Computed values

[DFT (PBEsol)] clean Si(100)-p(2×2) with buckled dimers, band of the skeletal bend at N bonded to two C, Hf and Si (mixed with the skeletal bend at Si bonded to N and three Si; Hf-N stretch of N bonded to two C, Hf and Si; one mode per cell) at the reacting site after the step HfCp(NMe2)3 → Hf(C5H5)(NMe2)2* + NMe2*, supercell cross-section 1.2 nm² (remark: the product may have lower forms): ω_harm = 471 cm^-1
[r2SCAN meta-GGA] In2O3 with an amorphous structure, O atom (bonded to 4 In; 2.59 Å from the defect) at interstitial H (charge -1; as H on metal; nearest metals In at 1.9 Å, In at 2.0 Å, In at 2.9 Å, In at 3.3 Å and In at 3.4 Å) (remark: not checked against measurements; a learned potential made the glass; the structure isn't a minimum in HSE06; usually not the lowest form at this charge; without the cell's charged background, about 0.2 eV higher per unit of positive charge; with the core hole its sign may differ): initial-state ΔBE(O 1s) vs. the O mean in the defect-free film = -0.15 eV, initial-state contribution to the O 1s binding energy shift, referenced to the same atom with no defect present = -0.33 eV
[PBEsol on HSE06 geometries] gallium phosphide (GaP), complex of a P vacancy and substitutional Te on the P site, charge +1, spin 1/2, about C1 symmetry, nucleus: P with 4 Ga at 2.33 to 2.37 Å, 2.37 Å from the atom with the most spin (remark: this charge is never the stable one): Voronoi spin population of the atom = 0.060 electrons
[r2SCAN meta-GGA] amorphous In-Ga oxide (In:Ga = 2:1), O atom (bonded to 2 In and 1 Ga; 3.37 Å from the defect) at an O vacancy holding two H (charge 0; as two H on metals; the missing O was bonded to 2 In and 2 Ga; nearest metals Ga at 2.0 Å, Ga at 2.0 Å, In at 2.6 Å, In at 2.6 Å and Ga at 3.5 Å) (remark: not checked against measurements; a learned potential made the glass; with the core hole its sign may differ): initial-state ΔBE(O 1s) vs. the O mean in the defect-free film = -0.71 eV, initial-state contribution to the O 1s binding energy shift, referenced to the same atom with no defect present = 0.00 eV
[r²SCAN ΔSCF on r²SCAN+rVV10 geometries] β-Si3N4 (0001) surface without adsorbates, N atom (in C6H14NSi; bonded to 2 C and Si) of reacted SiH3(NiPr2) (split into C6H14NSi (on N and Si), H (on Si) and 2 × H (on N)), 0.67 nm⁻² coverage (remark: not checked against measurements; the surface is metastable, as it has a lower form; other products may be lower): shift in N 1s binding energy from that of N bonded to 2 C and Si in SiH3(NiPr2) vapor = -0.21 eV, initial-state contribution to the N 1s core-level shift relative to N bonded to 2 C and Si in gaseous SiH3(NiPr2) = 0.95 eV, final-state (screening) contribution to the N 1s core-level shift relative to N bonded to 2 C and Si in gaseous SiH3(NiPr2) = -1.16 eV
[HSE06-D3(BJ)//r²SCAN+rVV10] β-ZrF4(100) with one added ZrF4 unit, reaction Zr(NH2)3* + F* + NH3(g) → Zr(NH2)4* + HF(g) at the added Zr atom (originally bonded to 6 F), 1.54 nm² cell (remark: not checked against measurements; a state may be metastable): reaction energy of ligand uptake = 0.95 eV
[HSE06+D3(BJ)//r²SCAN+rVV10] 2-atom nickel cluster adsorbed on the hydrogen-passivated 4H-SiC(0001) surface (one H per outermost Si), energetically lowest form found, including reactive binding to the surface (remark: the same calculation in r2SCAN+rVV10 missed its lab check; it reacts with the surface, and a lower structure may well be missing): island binding energy per atom with respect to well-separated adatoms (> 0 if bound) = 0.24 eV, per-atom atomisation energy of the adsorbed cluster into gas-phase atoms, leaving the clean slab = 2.42 eV
[HSE06 on r²SCAN geometries] tungsten interstitial in amorphous Si4O5N2, cell average, taking the minimum-energy configuration from each cell (remark: not checked against measurements; a learned potential made the glass): (+3/+2) triple donor level above the valence band = 0.61 eV, (+2/+1) double donor level above the valence band = 1.62 eV, (+1/0) donor level above the valence band = 2.46 eV
[TASK on r²SCAN geometries] Br-doped ZnTe (F-43m, 6.25% of Te sites substituted, 1.1×10²¹ cm⁻³), neutral dopants in a periodic supercell, lattice constants fixed at the undoped r2SCAN+rVV10 values, without SOC (remark: not checked against measurements): VBM shift upon doping, with host-core alignment = -0.134 eV, retained spectral weight at the valence band maximum (VBM) = 93 %, Br-projected weight of the valence-band edge = 1.1 %, doping-induced conduction band edge shift (aligned at the host cores) = -0.301 eV, retained spectral weight at the conduction band minimum (CBM) = 89 %, Br contribution to the conduction band minimum = 3.6 %
[ωB97M(2) with measured sublimation enthalpies and rev-vdW-DF2's formation energy of the solid] reaction Ti(N(CH3)2)2Cl2(g) + 2 Si3H8(g) → TiSi2(s) + 2 CH3NCH2(g) + 2 SiH3Cl(g) + 2 H2(g) + 2 SiH4(g) (remark: the same calculation in ωB97M-V missed its lab check): ΔrH(298 K) = 1.25 eV
[r²SCAN-D4//ωB97X-D3(BJ)] gas-phase proton-transfer reaction RuOF4 + H2O2 → RuO(OOH)F3 + HF (remark: the same calculation in ωB97M-V missed its lab check on activation energies): ΔH‡(298 K) relative to separated reactants on the singlet surface = -26.6 kJ/mol
[r²SCAN on r²SCAN+rVV10 geometries] amorphous SiO2 of ordinary density, built by bond switching, reaction Si-O + H2 → Si-H + H-O of one molecule with one Si-O bond, mean over 3 typical bonds (remark: barely checked against measurements; the glass is a bond-switching model; probably about 0.2 eV too low, to judge by coupled cluster on molecules): relative TS energy ΔETS (w.r.t. the gas-phase reactant and guest-free glass) = 2.78 eV, activation energy relative to the molecule's lowest-energy state next to the bond = 2.71 eV
[r2SCAN meta-GGA] In-Ga-O in the amorphous phase (In:Ga at. ratio 1:5), O atom (bonded to 1 In and 2 Ga; 3.18 Å from the defect) at an O vacancy with one H 3.0 Å away (charge -1; as H on metal; the missing O was bonded to 3 Ga; the metals nearest to the vacant site are Ga at 1.4 Å, Ga at 1.7 Å, Ga at 2.2 Å, Ga at 3.5 Å and Ga at 3.5 Å) (remark: not checked against measurements; a learned potential made the glass; metals trap two of the electrons, and in HSE06 such forms are almost never as stable as charge +1; includes a lasting rearrangement of the glass; without the cell's charged background, about 0.2 eV higher per unit of positive charge; with the core hole its sign may differ): initial-state ΔBE(O 1s) vs. the O mean in the defect-free film = -0.88 eV, initial-state contribution to the O 1s binding energy shift, referenced to the same atom with no defect present = -0.26 eV
[PBEsol on HSE06 geometries] θ-Al2O3 (C2/m), N on O's site next to a vacancy of Al, charge +1, spin 1/2, on the Al site with 4 O at a mean 1.77 Å and the O site with 3 Al at a mean 1.83 Å, about C1 symmetry: total spin-up minus spin-down population of the Al atoms = 0.04 electrons, total spin-up minus spin-down population of the N atoms = 0.68 electrons, total spin-up minus spin-down population of the O atoms = 0.28 electrons
[RPBE on rescaled r²SCAN geometries] ruthenium aluminide (RuAl) (Pm-3m), substitutional Cu-Cu pair on Ru sites, CsCl-type, supercell with 108 lattice sites, 4.21 Å apart after relaxation, sites 4.22 Å apart in the perfect lattice, 4 host neighbours in common (remark: not checked against measurements): Eb (positive if bound) = -0.015 eV
[PBE0-D3(BJ)//ωB97X-D3(BJ)] the product complex of the gas-phase protolysis MgCp2 + HI → MgCpI + CpH, singlet (remark: not checked against measurements): enthalpy minus the summed enthalpies of the isolated reactants, all at 298 K = -86.6 kJ/mol
[DD-PBE0 on HSE06 geometries] gallium nitride (GaN), complex of substitutional Mn on the Ga site and substitutional B on the Ga site, charge -1, spin 5/2, about C1 symmetry, nucleus: Ga with 4 N at 1.91 to 1.96 Å, 3.25 Å from the atom with the most spin: ⁶⁹Ga quadrupole coupling constant = -12.3 MHz, Voronoi spin population of the atom = 0.009 electrons
[RPBE//rev-vdW-DF2] dissociation of one (CH3)3CN ligand from adsorbed Mo((CH3)3CN)2(N(CH3)2)2, giving Mo((CH3)3CN)(N(CH3)2)2* and (CH3)3CN*, on Mo(321) at a CH3 precoverage of 5.4 nm⁻², cell cross-section 1.67 nm^2 (remark: the layer rearranges into a higher form than its reference, and a lower one may exist; an adsorbed state may be short-lived; the barrier may be far too high, as the path may not begin at the reactant's lowest pose; the search may have missed a lower arrangement of the layer; no saddle was found on the path; the reactant is unbound in this method, so this means little): Ea along the proposed path (from the adsorbed reactant) = 1.12 eV
[r²SCAN ΔSCF on HSE06 geometries] a-HfO2/a-In3GaZn2O8 stack, Zn atom (bonded to 5 O at 1.89 to 2.25 Å; 3.0 Å from the defect's centre; 1.1 Å into the amorphous In3GaZn2O8 from the interface) at an O vacancy with added NH (charge +6; 0.7 Å into the amorphous In3GaZn2O8 from the interface) in a stack (remark: atoms' shifts narrowly missed their lab check; one small model of the interface; includes a wider rearrangement of the stack; atoms move off their sites; the passivant doesn't stay bonded at the defect; a lower structure may be missing): EB − ⟨EB⟩ for Zn 2p (average taken inside the amorphous In3GaZn2O8 without the defect) = 1.33 eV
[rev-vdW-DF2] surface reaction SiHCl3* → SiCl3* + H* over Si-terminated CoSi2(111) with a preadsorbed cyclopentadienyl density of 4.0 per nm², cell cross-section 1.49 nm^2 (remark: this method missed its lab check on clean surfaces' barriers; the layer has a lower arrangement that the search missed; the barrier may be too low, as DFT didn't follow the whole path): activation barrier relative to the adsorbed reactant = 1.52 eV, apparent activation barrier, referenced to the gas-phase reactant = 1.08 eV
[HSE06 hybrid DFT] an O vacancy near the interface of SiO2 on GaN(1-100), 1.5 Å into the amorphous SiO2 from interface 1, at a site bonded to 2 Si (remark: one site in one model; one charge is only metastable; the defect moves or rebonds away from this site; a nearby site is lower; a lower state of another sort isn't counted; this method missed its lab check; includes rebonding): defect level above the GaN VBM for a change of charge from +1 to +2 with atoms frozen in the initial-state geometry = 0.10 eV, ΔQ (+2/+1) = 9.0 amu^½ Å
[PBEsol on rescaled r²SCAN geometries] silver (Ag) (Fm-3m), freestanding 1.19 nm (111) film, 5 atomic layers thick, top surface covered by an ordered nitrogen overlayer at 6.9 atoms nm⁻² (remark: not checked against measurements): surface binding energy per adsorbed N atom with respect to ½ N2 (negative if favourable, not ZPE-corrected) = 2.98 eV
[r²SCAN+rVV10] amorphous-phase GeO2, one Ar atom, at one cell's bottleneck, in a ring of 7 Ge and 7 O atoms, centred 1.51 Å from the nearest atom of the undisturbed glass, closest contact Ar to O 2.69 Å, at the transition state (remark: a learned potential made the glass): highest harmonic frequency from the guest-only partial Hessian = 230 cm^-1, 2nd highest harmonic normal-mode frequency of the gas species with the glass network fixed = 140 cm^-1
[r2SCAN meta-GGA] HfO2 (Pca21), C on O's site next to Y on Hf's site, in its lowest form at each charge (remark: not checked against measurements): relaxation volume ΔV_rel of the -1 charge state, Fermi energy at the valence band edge = 10.9 Å3, ΔV_rel (q = -1, EF = EC) = 9.1 Å3, dΔE_f/dε for (001) in-plane biaxial strain (positive in tension), q = -1, εF = 0 at the VBM = -98 meV/%, formation energy change per unit tensile strain under [100] uniaxial stress, q = -1, EF at the valence band maximum = -66 meV/%